Simulation summary

| formula | space group | case | method | remark | work function Φ [eV] | experimental value |
|---|---|---|---|---|---|---|
| BaAgSi | P6_3/mmc, no. 194 | (11-20) surface plane, 10.9 Å slab | HISS | - | 3.16 | - |
| Au | Im-3m | (311) surface, 6.4 Å film | GGA-PBEsol | - | 5.21 | Au (phase not stated): work function 5.1 eV (typical value, very clean surface) |
| Ta5Mo2 | I4/mmm | (100) surface, 4.8 Å film | HSE | - | 3.69 | - |
| HfAuN | Pmmn, no. 59 | (100) surface plane, 9.2 Å slab | GGA-PBEsol | - | 3.97 | - |
| MgRuO4 | P2_1/c, no. 14 | (001) surface plane, 10.0 Å slab | LDA | - | 5.73 | - |
| Ti3C2O | C2/m | (010) surface, 13.6 Å film | GGA-PBEsol | - | 3.22 | - |
| Ta2NbAl2 | - | (100)-oriented slab, ~14 Å thick, indexed on the ordered crystal's axes | optB88-vdW | - | 4.14 | - |
| Sc2Zn | Pnma, no. 62 | (100) surface plane, 6.1 Å slab | r²SCAN | - | 2.87 | - |
| NiCu | P6_3/mmc, no. 194 | (10-10) surface plane, 6.4 Å slab | r²SCAN | doubtful | 4.78 | - |
| HfNi4P2 | P4_2/mnm, no. 136 | (001) surface plane, 5.3 Å slab | GGA-PBEsol | - | 4.63 | - |
| MnRu5Al4 | P4/mmm, no. 123 | (110) surface plane, 6.3 Å slab | GGA-PBEsol | - | 4.84 | - |
| NpCu2Ge2 | I4/mmm, no. 139 | (100) surface plane, 4.0 Å slab | HSE | doubtful | 4.31 | - |
| RuCo2CuAl4 | I4/mmm | (100) surface, 3.9 Å film | HSE03 | - | 4.71 | - |
| Sc2S3 | - | F_S center (3-fold site) in a sheet, 1-in-21 replacement | LDA | doubtful | 5.07 | - |
| AuGeP2 | I-42d, no. 122 | (110) surface plane, 9.8 Å slab | TASK | - | 5.13 | - |
| La3ZnN | - | (11-20)-oriented slab, ca. 11 Å thick, in the ordered crystal's own setting, outermost La sites occupied by Lu | WC | - | 1.90 | - |
| HfPdAgAl | F-43m | (110) surface, 9.1 Å film | r2SCAN+D3(BJ)-ATM+SOC | - | 4.14 | - |
| Y3Ir | Pnma, no. 62 | (010) surface plane, 4.6 Å slab | r2SCAN+SOC | - | 2.69 | - |
| In6TeS2Se3 | - | Cl substituting for Se (site 1 of 3) in a sheet, 16.7% Cl | BLYP+D3(BJ) | doubtful | 3.48 | - |
| IrCo2 | P-6m2, no. 187 | (11-20) surface plane, 6.5 Å slab | HSE | not the ground state; doubtful | 4.36 | - |
| RbMnVBr6 | P312, no. 149 | (11-20) surface plane, 13.3 Å slab | GAM | - | 5.66 | - |
| Ti5Te4 | I4/m, no. 87 | (101) surface plane, 6.9 Å slab | GGA-PBEsol | - | 3.72 | - |
| WMn2Si | Fm-3m | (110) surface, 10.1 Å film | GGA-PBEsol | - | 4.82 | - |
| Ca6AgGa5 | Cmmm, no. 65 | (010) surface plane, 15.3 Å slab | r²SCAN | doubtful: the cells may differ in a second way, such as a distortion that only some of them made, so their differences needn't come from the stated change | 3.17 | - |